First-principles data

When interstitial H near the monoclinic ZrO$_2$(001)/amorphous SiO$_2$ interface (6.3 Å into the amorphous SiO2 from interface 1, bonded to 1 O at charge +1, bonded to 1 Si at charge -1, Fermi level at the VBM of monoclinic ZrO2, against H2 molecules) is calculated with r2SCAN (remark: one site in one model; its depth differs with its charge; not checked against measurements), the formation energy (charge -1) is 4.80 eV. We ran RPBE on C$_2$H$_5$ adsorbed on the clean Cu(111) surface (molecular adsorbate, areal density 1.14 nm⁻²) and found that its shortest bond from adsorbate C to surface Cu is 2.05 Å. When H$_2$O* + Cl* → HCl* + OH* on Si-terminated tetragonal WSi$_2$(112) is calculated with harmonic transition-state theory on r²SCAN+rVV10//rev-vdW-DF2 (remark: the same calculation in rev-vdW-DF2 missed its lab check on barriers; a lower minimum lies just before the saddle), the log10 of the forward rate constant in s⁻¹ (200 °C, per site at unit coverages) is 9.5, the log10 of the forward rate constant in s⁻¹ (300 °C, per site at unit coverages) is 9.8 and the log10 of the forward rate constant in s⁻¹ (400 °C, per site at unit coverages) is 10.1. When the O$_{\mathrm{Se}}$ defect in zinc-blende ZnSe [F$\bar{4}$3m, cubic] (chemical potentials referenced to the elemental phases) is calculated with rev-vdW-DF2 with HSE06 band edges (remark: not checked against measurements), the formation energy with Fermi level in mid gap is -0.90 eV and the most stable charge with Fermi level in mid gap is 0.00 e. When the reaction HfCp(NMe2)3 → C11H22HfN3* + H* (by C-H scission; HfCp(NMe2)3 = (cyclopentadienyl)tris(dimethylamido)hafnium) at a full inhibitor layer of hexafluoroacetylacetone (enol) (bound by Hhfac → C5HO2F6* + ½ H2; 2.5 per nm²), less one molecule per cell, on bare Ru(0001) (1.57 nm² cell) is calculated with r²SCAN+rVV10 (remark: not checked against measurements; a product has no bond to the surface, and might desorb), the reaction energy (from the separated reactants to the adsorbed products) is -1.98 eV. When an O atom (bonded to 2 In, 1 Ga and 1 Zn at 2.04 to 2.22 Å) in amorphous In-Ga-Zn oxide (In:Ga:Zn = 4:1:1) (defect-free, quenched sample 4) is calculated with r2SCAN (remark: such values missed their lab check; a learned potential made the glass), the quadrupole coupling C_Q of ¹⁷O is 3.13 MHz and the field-gradient asymmetry η is 0.45. We ran r²SCAN + a wind-force scattering model on the vacancy-mediated jump of one Si solute atom into an adjacent vacant Au site in gold (Au) [Fm$\bar{3}$m, cubic] (jump vector (0, 0.5, 0.5) in fractional coordinates, jump length 2.92 Å) (remark: this method missed its lab check; another atom leaves its site on the way) and found that its electron-wind coefficient K, the wind's effective charge times the resistivity (negative if pushed along the electron flow) (current along the jump) is -249 μΩ cm. We ran HSEsol on the Si$_{\mathrm{Al}}$–Mg$_{\mathrm{Al}}$ center in wurtzite aluminum nitride (most stable configuration of each charge state) (remark: not checked against measurements) and found that its transition level above valence band (+1/0) is 0.20 eV, its pressure coefficient of the transition level's height above the valence band (+1/0) is -4 meV/GPa and its pressure coefficient of the transition level's depth below the conduction band (+1/0) is 47 meV/GPa. We ran RPBE//rev-vdW-DF2 on cyclo-[C(CCH$_3$)CCHCHCH] on Si-terminated NiSi$_2$(111) (remark: the same calculation in rev-vdW-DF2 missed its lab check) and found that its formation energy (against CH4(g) and H2(g)) is 9.58 eV. When an isolated Ba⁰–Lu⁰ atom pair (lowest-lying state found, central collision (b = 0), energy in the centre-of-mass frame) is calculated with scalar-relativistic r²SCAN (remark: not checked against measurements), the distance of closest approach (at 1000 eV) is 0.745 Å and the distance of closest approach (at 3000 eV) is 0.551 Å. When gaseous [Sc(SMe)3]2 is calculated with PBE0-D3(BJ), the dipole moment is 0.01 D, the HOMO energy is -6.71 eV, the theoretical HOMO-LUMO gap is 4.44 eV, the zero-point energy is 620.3 kJ/mol, the standard entropy at 298 K is 718 J/(mol K) and the harmonic wavenumber of the strongest infrared band is 426 cm-1. When the N_O defect in a-In-Ga-Zn-O with a cation ratio of In:Ga:Zn = 1:1:4 (O site with Zn nearest neighbors at 1.94, 1.99, 2.01 and 2.02 Å before doping, E$_C$ − E$_F$ = 0, energies referred to ½N$_2$ and ½O$_2$) is calculated with r2SCAN (remark: a learned potential made the glass; not checked against measurements, and a related check on crystals missed; a single hole may be bound too weakly; one site in one model; may include the glass's own relaxation), the formation energy (charge 0) is 4.29 eV.